First-principles data

r2SCAN on HSE06 geometries predicts that Ge on Al's site in α-Al2O3 [R-3c] (charge 0, spin 1/2, about C3 symmetry, nucleus: Al with 6 O at 1.85 to 1.97 Å, 3.59 Å from the atom with the most spin, mean of 3 alike) (remark: this charge is never the stable one; the isotropic part lacks core polarization) has an isotropic hyperfine parameter a for ²⁷Al of 5.62 MHz and an axial part b of the aluminum-27 hyperfine interaction (A∥ = A<sub>iso</sub> + 2b) of 0.54 MHz.

r2SCAN predicts that a Be substitutional in Cu [Fm-3m] has an Ω<sub>rel</sub> (supercell size: 216 sites) of -3.0 Å3, a shortest defect–Cu distance of 2.49 Å and a Bader charge of the Be defect atom of 1.26 e.

transition-state theory on rev-vdW-DF2//r2SCAN+rVV10 predicts that H2 adsorbed on amorphous MoO3 with 4.1 OH per nm² (a model of molybdenum's native oxide), carrying the product of O-H* + MoO2Cl2 → O-MoO2Cl* + HCl (1.46 nm² cell) (remark: not checked against measurements; one patch of a glass that a learned potential made; the precursor's own reaction is doubtful) has a 150 °C rate constant for desorption as the intact molecule, as log10(k/s⁻¹) of 12.1, a 250 °C rate constant for desorption as the intact molecule, as log10(k/s⁻¹) of 12.0, a 350 °C rate constant for desorption as the intact molecule, as log10(k/s⁻¹) of 11.9 and a 450 °C rate constant for desorption as the intact molecule, as log10(k/s⁻¹) of 11.8.

r2SCAN predicts that polar orthorhombic (Pca21) HfO2 with N on 3.12% of the anion sites and compensating vacancies on 1.56% of the O sites ((111) film at -2% biaxial strain, Hf32O61N2 cell, single domain, axis 1 the long one and 3 along the polarization as counted from fluorite) (remark: not checked against measurements) has an elastic stiffness coefficient c44 (Voigt notation) of 93 GPa, an elastic stiffness coefficient c55 (Voigt notation) of 96 GPa and an elastic stiffness coefficient c66 (Voigt notation) of 133 GPa.

r2SCAN-D4//PBE0-D3(BJ) predicts that the gas-phase reaction AsH2(NiPr2) → AsH2(NHiPr) + propene (remark: not checked against measurements) has a ΔH(298 K) of reaction of 60.8 kJ mol⁻¹.

PBEsol ΔSCF on r2SCAN geometries gives the C–P complex (C<sub>Si</sub>–P<sub>Si</sub>) in β-Si<sub>3</sub>N<sub>4</sub> (charge -3, atom: N with 1 P at 1.53 Å and 1 Si at 1.64 Å, 1.5 Å from the defect) (remark: such values missed their lab check) a N 1s binding energy shift with respect to the corresponding site in the pristine bulk of -2.94 eV and a N 1s binding energy minus its site-averaged value in the defect-free lattice of -2.84 eV.

r2SCAN+rVV10 predicts that one NH3 molecule in hydrogenated amorphous silicon carbide (a-SiC:H, 42 at.% H, Si<sub>40</sub>C<sub>44</sub>H<sub>60</sub> cell) (remark: not checked against measurements; the glass is a bond-switching model) has an E(host + gas) − E(host) − E(free gas) at the most stable site (median of 5 cells) of -0.37 eV and an incorporation energy with zero-point correction at the most stable site (from the free gas, negative if exothermic, median over 5 cells) of -0.25 eV.

HSE06-D3(BJ)//r2SCAN+rVV10 predicts that the reaction [C8H17O3P]H* + RuO4 → [C8H17O3P]ORuO2(OH)* at a full inhibitor layer of octylphosphonic acid (bound by OctPO3H2 + OH* → PC8H18O3* + H2O; 4.1 per nm²), less one molecule per cell, on non-crystalline SiO<sub>2</sub> with 4.1 surface OH groups per square nanometer (1.45 nm² cell) (remark: not checked against measurements; one patch of a glass that a learned potential made; the reference layer relaxed to a lower form; the slab has a lower form) has a ΔE<sub>r</sub> for forming the adsorbed products from the non-interacting reactants of -1.82 eV.

r2SCAN-D4/SMD//B3LYP-D4 predicts that the wet-etch step in which HF in water breaks the Ge-H bond of Ge(OH)<sub>3</sub>-H (3 further explicit waters, etchant at 1 mol/L, associative path) (remark: this method missed its lab check; ωB97M-V's barriers for Ge and SiGe are far above those from measured etch rates) has a Gibbs free energy barrier at 25 °C (largest rise from the reactants or any preceding minimum) of 98.8 kJ mol⁻¹ and a log₁₀(k<sub>TST</sub>/s⁻¹) per bond (25 °C, [etchant] = 1 M) of -4.5.

ωB97X-D3(BJ) gives the reaction of RhCl(PF3)2 with SiH2Cl2 to form Rh(SiHCl2)(PF3)2 and HCl in the gas phase a r_Rh–Si (new bond in product 1) of 2.23 Å, a Mayer bond order of the new Rh-Si bond in the first product of 1.14, a Rh Hirshfeld charge (first product) of 0.04 e, a length of the new hydrogen–chlorine bond in the second reaction product of 1.28 Å and a Mayer's bond order for the new hydrogen-chlorine bond in the second-listed product of 0.99.

r2SCAN gives O on the C site in 3C-SiC [F-43m] (in its lowest form at each charge) (remark: not checked against measurements) a diagonal component of the isotropic elastic dipole tensor, P<sub>11</sub> = P<sub>22</sub> = P<sub>33</sub> (charge state +1, E<sub>F</sub> at VBM, positive for lattice expansion) of -1.2 eV.

r2SCAN+rVV10//rev-vdW-DF2 predicts that crystalline GeBr<sub>4</sub> (molecular crystal, space group Pa-3, 8 formula units per primitive cell) (remark: the same calculation in rev-vdW-DF2 missed its lab check on differences between like compounds) has an electronic sublimation energy (no vibrational corrections) of 62.8 kJ mol⁻¹ and a latent heat of sublimation at 298 K of 57.9 kJ mol⁻¹.

ωB97M-V with measured sublimation enthalpies predicts that the reaction Ru(C2H5)Cp(CO)2(g) + 2/5 chd(g) → Ru(s) + 14/15 C6H6(g) + 19/10 C2H4(g) + 2 CO(g) (chd: 1,3-cyclohexadiene) (remark: this method missed its lab check) has a ΔH_298K for the reaction of 0.90 eV.

LAK on r2SCAN geometries gives an In atom (bonded to 6 O; 3.59 Å from the defect) at interstitial H (charge -1; as H on metal; nearest metals Zn at 1.6 Å, Zn at 1.8 Å, In at 2.2 Å, Zn at 2.6 Å and Zn at 3.4 Å) in a-InZnO (In:Zn = 1:3) (remark: such values missed their lab check, which had only other elements; a learned potential made the glass; usually not the lowest form at this charge; includes a lasting rearrangement of the glass) an indium-115 quadrupolar coupling C_Q of 124 MHz.

r2SCAN-D4//ωB97X-D3(BJ) gives the ionizing electron–Co(CO)<sub>2</sub>(NO) collision producing Co(CO)(NO) + CO⁺ + 2e in the gas phase (remark: not checked against measurements) a 0 K thermochemical limit for the reaction of 15.72 eV.

r2SCAN+rVV10//rev-vdW-DF2 gives MoHCl<sub>3</sub>* on Mo(110) (remark: the same calculation in rev-vdW-DF2 missed its lab check; some starts fell apart, so it may be short-lived) a ΔE<sub>f</sub> (vs. Mo(s), HCl(g), H<sub>2</sub>(g)) of -5.50 eV.

CCSD(T)//ωB97X-D3(BJ) gives the gas-phase reaction between AlH(CH<sub>3</sub>)<sub>2</sub> and NH<sub>2</sub> yielding AlH(CH<sub>2</sub>)(CH<sub>3</sub>) and NH<sub>3</sub> by abstraction a molar reaction enthalpy Δ<sub>r</sub>H at T = 298 K of -38.9 kJ mol⁻¹.

scalar-relativistic r2SCAN gives the Li–Ba pair (neutral atoms, isolated) (lowest electronic state found) a HOMO level at 0.8 Å separation of -3.21 eV, a HOMO level at 0.9 Å separation of -3.34 eV, a HOMO level at 1 Å separation of -3.30 eV, a HOMO level at 1.1 Å separation of -3.24 eV, a HOMO level at 1.2 Å separation of -3.19 eV and a HOMO level at 1.3 Å separation of -3.15 eV.

binary-encounter-Bethe (BEB) theory on Hartree-Fock orbitals with an ωB97M-V threshold predicts that gaseous CHF2CH2 (name: 2,2-difluoroethyl radical) (remark: not checked against measurements) has an electron ionization (EI) cross-section peak energy of 102 eV.

r2SCAN+rVV10 gives Mo(C6H6)2 adsorbed on bare monoclinic WO3(001) (coverage 0.92 per nm², intact) (remark: the gap nearly closes, so it's sensitive to the cell and method) a deformation energy of the substrate of 0.13 eV, an adsorbate preparation energy of 0.16 eV, an interaction energy of the strained adsorbate and surface in the distortion/interaction analysis of -2.30 eV and a non-local dispersion part of the adsorption energy of -0.56 eV.

r2SCAN molecular dynamics gives one impact of a neutral 25 eV H atom on fluorinated (-111)-oriented surface of monoclinic-phase HfO<sub>2</sub> with fluorine at 18.3 atoms per square nanometre (incident along the normal, on a line that passes 1.14 Å from F 1.0 Å above the top and 1.30 Å from Hf 0.5 Å below the top, slab at 0 K, depths below the host's highest atom, negative above it) (remark: one trajectory, not a mean) a PE gain (t = 42.8 fs) of 2.40 eV and a PE gain (t = 84.1 fs) of 1.69 eV.

r2SCAN ΔSCF on r2SCAN+rVV10 geometries predicts that a C atom (bonded to H, 2 C and Pd; C-C 1.40 to 1.44 Å, C-Pd 2.41 Å; one of 5 alike) of gaseous (allyl)(cyclopentadienyl)palladium (PdCp(allyl)) (isolated molecule) (remark: its lab check passed, but lacked some of these elements) has a C 1s binding energy (referenced to the vacuum level, calibrated to one measured line) of 289.67 eV, a C 1s binding energy shift relative to C bonded to 4 H in gas-phase CH<sub>4</sub> of -1.17 eV, an initial-state C 1s chemical shift referenced to C bonded to 4 H atoms in the free CH<sub>4</sub> molecule of 0.62 eV and a final-state contribution to the C 1s core-level shift relative to C bonded to 4 H in gas-phase CH<sub>4</sub> of -1.79 eV.

RPBE-D3//r2SCAN+rVV10 gives acetylacetone (enol) adsorbed on hydroxylated bixbyite Y2O3(111), with 3.1 bridging OH per nm² (coverage 0.52 per nm², reacted: split into C5H7O2 (on Y) and H (on O), 1 O-H bond opened) (remark: not checked against measurements; other products may be lower) an adsorption energy of the reacted state relative to the gas-phase molecule (negative if exothermic) of -2.11 eV.

r2SCAN-D4/SMD//B3LYP-D4 predicts that acid hydrolysis of the Si–N bond in the SiCN cluster model Si(NH<sub>2</sub>)<sub>3</sub>-N(CH<sub>3</sub>)SiH<sub>3</sub> by aqueous H<sub>3</sub>O⁺ (3 further explicit waters, etchant at 1 mol/L, associative path) (remark: this method missed its lab check; probably overstates the barrier, as another protonated group would leave first; ωB97M-V's Si-N barriers are far below those from measured etch rates) has a Gibbs free energy barrier at 25 °C (largest rise from the reactants or any preceding minimum) of 60.7 kJ mol⁻¹ and a log₁₀(k<sub>TST</sub>/s⁻¹) per bond (25 °C, [etchant] = 1 M) of 2.2.

B3LYP-D4/C-PCM gives transition state 1 in the aqueous-phase Al–Sb scission of the AlSb model cluster Al(OH)<sub>2</sub>(H<sub>2</sub>O)-SbH<sub>2</sub> by HCl (3 further explicit waters, etchant at 1 mol/L, its parts already together, a path on which the metal first binds the new group; at this point: Al-Cl forms) an Al(central)–Sb(leaving) bond length of 2.648 Å, a magnitude of the imaginary frequency ν‡ of 64 cm^-1, a r(Al–Cl, forming) of 3.011 Å and an angle between the incoming and leaving groups at the reaction center of 84 deg.

r2SCAN-D4//rev-vdW-DF2 gives solid Mo2O2Cl8 (molecular crystal, space group P-1, 1 formula unit per primitive cell) (remark: the same calculation in rev-vdW-DF2 missed its lab check on differences between like compounds; melting and decomposition are ignored) a base-10 logarithm of the vapor pressure in Pa at -25 °C of 1.7, a base-10 logarithm of the vapor pressure in Pa at 25 °C of 3.9, a base-10 logarithm of the vapor pressure in Pa at 75 °C of 5.4 and an equilibrium sublimation temperature at p = 1 Torr of 257 K.

HSE06 ΔSCF on r2SCAN geometries predicts that an O atom (of a hydroxyl; neighbours In at 2.19 Å (which has 5 O), In at 2.19 Å (6 O), In at 2.30 Å (5 O); H at 0.974 Å; 0.97 Å from the defect) at an O vacancy holding two H (charge +2; as one H on metal and a hydroxyl; the missing O was bonded to 2 In and 1 Zn; nearest metals In at 2.1 Å, Zn at 2.1 Å, In at 2.2 Å, Ga at 2.9 Å and Zn at 3.4 Å) in a-InGaZnO<sub>4</sub> cooled at a rate of 3 × 10¹² K/s (remark: a learned potential made the glass; without the cell's charged background, about 0.2 eV higher per unit of positive charge) has an oxygen 1s core-level binding energy minus its mean value in the film without defects of 1.76 eV.

binary-encounter-Bethe (BEB) theory on Hartree-Fock orbitals with an ωB97M-V threshold predicts that gaseous P4 (name: tetraphosphorus) (remark: not checked against measurements) has an electron-impact total ionization cross section (TICS) at 10 eV of 0.202 Å², an electron-impact total ionization cross section (TICS) at 12 eV of 1.73 Å², an electron-impact total ionization cross section (TICS) at 15 eV of 4.51 Å², an electron-impact total ionization cross section (TICS) at 20 eV of 7.95 Å², an electron-impact total ionization cross section (TICS) at 30 eV of 12.1 Å² and an electron-impact total ionization cross section (TICS) at 50 eV of 14.4 Å².

rev-vdW-DF2 predicts that Si<sub>2</sub>Cl<sub>6</sub>(a) → 2 SiCl<sub>3</sub>(a) over the Co/Si-terminated CoSi(100) facet (remark: this method missed its lab check) has an activation barrier relative to the adsorbed reactant of 0.24 eV and a saddle-point energy with respect to the gaseous reactant of -1.50 eV.

r2SCAN-D4//ωB97X-D3(BJ) gives the gas-phase dissociative ionization e⁻ + As(OEt) → As⁺ + OEt + 2 e⁻ (remark: not checked against measurements; an atom's spin-orbit lowering may be too small; a structure keeps a stray imaginary mode) a 0 K thermochemical limit for the reaction of 12.61 eV.

RPBE//rev-vdW-DF2 predicts that the reaction IrH(PF3)4(g) + 9/2 H2O2(g) → Ir(s) + 4 POF3(g) + 5 H2O(g) (remark: this method missed its lab check, putting depositions too far uphill) has a reaction energy (electronic) of -14.83 eV, a Gibbs reaction energy at 200 °C, all gases at 1 bar each of -17.07 eV, a Gibbs reaction energy at 300 °C, all gases at 1 bar each of -17.52 eV and a Gibbs reaction energy at 400 °C, all gases at 1 bar each of -17.94 eV.

PBEsol on r2SCAN geometries predicts that Si migration by the vacancy mechanism in TiC [Fm-3m] (on Ti's site, paired with a vacancy of Ti) (remark: not checked against measurements) has a binding energy of the solute–vacancy pair (positive values mean binding) of 0.82 eV.